An O atom (bonded to 3 In and 1 Ga; to 3 In without the defect; 2.67 Å from the defect) at interstitial H (charge -1; as H on metal; nearest metals In at 1.9 Å, In at 1.9 Å, In at 2.9 Å, Zn at 3.3 Å and Ga at 3.4 Å) in In-Ga-Zn oxide (amorphous, 2:1:1 metal atomic ratio) was studied in r²SCAN (remark: not checked against measurements; a learned potential made the glass; usually not the lowest form at this charge; without the cell's charged background, about 0.2 eV higher per unit of positive charge; with the core hole its sign may differ), where its ΔE<sub>B</sub>(O 1s, initial state) with respect to the pristine-film O average equals -0.64 eV and its initial-state O 1s core-level binding energy shift relative to the same atom in the defect-free structure equals -0.44 eV.